Si, interstitial Y, total magnetic moment 0 μB for q = +3 and 1 μB for q = +2 by HISS + one-dimensional multiphonon theory with HSE06 coupling (remark: other routes probably dominate; such values missed their lab check badly, and real capture can be far faster) => direct multiphonon hole capture cross-section at 300 K, charge state +2 3.1e-22 cm²
4H-SiC (P63mc), interstitial C, net spin 1 μB at charge +1 and 2 μB at charge 0 by HISS + one-dimensional multiphonon theory with HSE06 coupling (remark: the spin is unsure; other routes probably dominate; depends on where the coupling is taken; such values missed their lab check badly, and real capture can be far faster) => direct multiphonon hole capture cross-section at 300 K, charge state 0 1.3e-20 cm²
GaN, As-on-N substitution adjacent to a vacancy on the Ga sublattice, total magnetic moment 1 μB for q = -2 and 0 μB for q = -3 by DD-r²SCAN + one-dimensional multiphonon theory with HSE06 coupling (remark: such values missed their lab check badly, and real capture can be far faster) => electron capture cross-section σ_n at 300 K via direct multiphonon emission, defect charge q = -2 before capture 1.4e-18 cm²
monoclinic HfO2, interstitial C, net spin moment: 0 μB for charge 0, 1 μB for charge -1, metastable defect configuration for charge -1 by DD-r²SCAN + one-dimensional multiphonon theory with HSE06 coupling (remark: a lower electronic state was found; one charge is never the lowest (negative U); such values missed their lab check badly, and real capture can be far faster) => electron capture cross-section σ_n at 300 K via direct multiphonon emission, defect charge q = 0 before capture 7e-16 cm²
β-Si3N4, antisite Si on the N sublattice, 3-fold Si-coordinated N site, mean distance 1.73 Å, total magnetic moment 1 μB for q = 0 and 0 μB for q = -1, metastable configuration for q = -1 by HSE06 + one-dimensional multiphonon theory (remark: one charge is never the lowest (negative U); depends on where the coupling is taken; such values missed their lab check badly, and real capture can be far faster) => electron capture cross-section σ_n at 300 K via direct multiphonon emission, defect charge q = 0 before capture 6.6e-19 cm², electron capture cross-section σ_n at 150 K via direct multiphonon emission, defect charge q = 0 before capture 7.4e-19 cm², electron capture cross-section σ_n at 450 K via direct multiphonon emission, defect charge q = 0 before capture 8.1e-19 cm², nonradiative electron capture coefficient at 300 K, direct multiphonon emission, for a center initially in charge state 0 9.1e-12 cm³/s, E_σ for electron capture near 300 K, initial charge state q = 0 0.01 eV
alpha-Al2O3 (R-3c), Se-on-O substitution, total magnetic moment 0 μB for q = +4 and 1 μB for q = +3 by r²SCAN + one-dimensional multiphonon theory with HSE06 coupling (remark: it has rearranged away from the named sites; one charge is never the lowest (negative U); an unsure charge correction; the repulsion is overstated; such values missed their lab check badly, and real capture can be far faster) => direct multiphonon hole capture cross-section at 300 K, charge state +3 8e-24 cm²